With optB88-vdW on rev-vdW-DF2 geometries, we obtain for an ordered monolayer of the phosphonic acid C11H26NO3P (R-PO(OH)2 → RPO3H* + ½ H2, R = 11-aminoundecyl) on Ta(110) (clean surface) (coverage 5.21 molecules nm⁻², 2 per surface cell) (remark: not checked against measurements) a reaction energy per molecule (from the uncoated surface and the gas, negative if favourable) of -4.43 eV.
With r2SCAN+rVV10, we obtain for single Re atom on S-deficient freestanding monolayer 1T-TiS2, with a closest pair of S atoms removed from the top and bottom surfaces (remark: this method missed its lab check; includes a lasting relaxation of the sheet; the empty opening is metastable; a lower state that displaces an atom of the sheet isn't counted) a binding energy (at its deepest site, against the free atom, positive if bound) of 5.35 eV, an energy relative to bulk Re (at its deepest site) of 2.61 eV and an energy relative to an adatom on the pristine sheet (at its deepest site) of -0.49 eV.
Calculations on N on Si's site near the interface of pseudomorphic Si0.75Ge0.25 on Si(001) (7.2 angstroms inside the silicon from interface 1) with TASK (remark: one site in one model; shallow levels aren't counted) yield a stable charge with the Fermi level at the VBM of Si0.75Ge0.25 of 0.00 e and a stable charge with the Fermi level at the CBM of Si0.75Ge0.25 of -1 e.
Calculations on the etch step (*O)2SiF2 + ClF3(g) → (*O)SiF3 + *OClF2 (ClF3 breaking the Si-O back bond; once the site has reacted with 1 HF) on SiO2(101) (α-cristobalite, 4.9 F/nm²) (in-plane cell area of 1.63 nm²) with r2SCAN+rVV10 yield a length of the new Si-F bond in the product of 1.57 Å and a length of the new O-Cl bond in the product of 1.82 Å.
With DD-PBE0 on HSE06 geometries, we obtain for a germanium-for-hafnium substitution (Ge_{Hf}) in zircon-type hafnium(IV) silicate (charge +1, spin 1/2, about C1 symmetry, nucleus: Si with 4 O at 1.57 to 1.67 Å, 1.67 Å from the atom with the most spin) (remark: the isotropic part lacks core polarization) an isotropic ²⁹Si hyperfine coupling a of 27.4 MHz and an axial ²⁹Si hyperfine coupling b (A∥ = a + 2b) of -0.73 MHz.
Calculations on an O atom (of a hydroxyl; neighbours Ga at 2.08 Å (which has 6 O), In at 2.14 Å (5 O), Ga at 2.16 Å (5 O); H at 0.992 Å; 0.99 Å from the defect) at interstitial H (charge +1; as a hydroxyl; nearest metals In at 2.6 Å, Ga at 2.6 Å, Ga at 2.7 Å, In at 2.9 Å and In at 2.9 Å) in amorphous InGaO_x (In/Ga = 3/1) with HSE06 on r2SCAN geometries (remark: such values missed their lab check; a learned potential made the glass) yield a quadrupole coupling C_Q of ¹⁷O of -4.78 MHz and a field-gradient asymmetry η of 0.46.
Calculations on an O atom (bonded to 2 Ga and 1 Zn; 2.92 Å from the defect) at an O vacancy (charge 0; the missing O was bonded to 4 Zn; nearest metals Zn at 1.6 Å, Zn at 1.8 Å, Zn at 1.8 Å, Zn at 2.9 Å and Zn at 3.1 Å) in amorphous oxide with a metal composition of In:Ga:Zn = 1:3:6 with LAK on r2SCAN geometries (remark: such values missed their lab check; a learned potential made the glass) yield a quadrupole coupling C_Q of ¹⁷O of 4.96 MHz.
With HSE06 ΔSCF on r2SCAN geometries, we obtain for the nearest metal to an H on metal at an O vacancy holding two H (charge +2) in amorphous InGaO_x (In/Ga = 1/2) (remark: not checked against measurements; a learned potential made the glass; some sites aren't minima in HSE06; some sites include a lasting rearrangement of the glass) a scatter (1σ) of the core-level Ga 2p binding-energy shift (over 8 sites where that is Ga) of 0.23 eV.
With r²SCAN, we obtain for a Ga atom (bonded to 4 O; to 5 O without the defect; 2.28 Å from the defect) at an O vacancy holding one H (charge +1; as H on metal; the missing O was bonded to 1 In and 2 Ga; nearest metals Ga at 1.7 Å, In at 2.1 Å, Ga at 2.3 Å, Ga at 3.2 Å and Ga at 3.4 Å) in amorphous InGaO_x (In/Ga = 1/5) (remark: such values missed their lab check; a learned potential made the glass) a quadrupole coupling C_Q of ⁷¹Ga of 22.6 MHz and a field-gradient asymmetry η of 0.65.
With r2SCAN ΔSCF on r2SCAN+rVV10 geometries, we obtain for a C atom (in C2H5S; bonded to 3 H and C) of reacted EtSH (split into C2H5S (on Si) and H (on Si)) on clean Si(111) 2×2, adatom/rest-atom reconstructed (surface concentration Γ = 0.65 nm⁻²) (remark: not checked against measurements; the real surface's full reconstruction is left out; other products may be lower) a core-level C 1s binding-energy shift (relative to C bonded to 3 H and C in gaseous EtSH) of -1.44 eV, an initial-state part of the C 1s shift (relative to C bonded to 3 H and C in gaseous EtSH) of 0.15 eV and a final-state (screening) part of the C 1s shift (relative to C bonded to 3 H and C in gaseous EtSH) of -1.59 eV.
With rev-vdW-DF2, we obtain for Al(CH3)2Cl* → Al(CH3)2* + Cl* on I-precovered, Al-terminated Al3Ta(110) (5.7 I/nm²) (A = 1.4 nm²) (remark: the layer rearranges into a higher form than its reference, and a lower one may exist) a Al-Cl distance in the transition state (breaking bond) of 3.03 Å, a magnitude of the transition state's imaginary frequency (rigid slab) of 55 cm-1, a net Bader charge on the adsorbate in the transition state of -0.09 e and a zero-point correction to the forward barrier of 0.00 eV.
With r2SCAN+rVV10, we obtain for the band of the symmetric Hf-O stretch of OH bonded to two Hf (mixed with the bend of OH bonded to two Hf; Hf-O stretch of OH bonded to two Hf; 2 modes per cell) at the reacting site before the step O-H* + O-HfCl3* → (O)2HfCl2* + HCl (earlier: HfCl4 binds at O-H and loses Cl as HCl) on hydroxylated monoclinic HfO2(-111) with terminal and bridging OH densities of 2.3 and 2.3 nm⁻² respectively (simulation cell of 1.3 nm²) (remark: such values missed their lab check in r2SCAN+rVV10; less sure, as it couples to atoms that were held) a harmonic wavenumber (intensity-weighted mean) of 490 cm-1 and a harmonic wavenumber with D in place of H of 442 cm-1.